1. perovskite SrTiO3, (111) film at -2% biaxial strain, space group P-1, pseudocubic axes a ≤ b ≤ c, single domain at 0 K and fixed strain: r2SCAN+rVV10 with PBEsol's Born charges and ε∞ (remark: this method missed its lab check; omits the quantum motion that keeps real SrTiO3 non-polar) out-of-plane dielectric constant between fields of ±1 MV/cm 223, P_ind normal to the film (E = 1 MV/cm) 19.66 μC/cm2, energy stored per unit volume at a through-thickness field of 1 MV/cm 7.32 J/cm³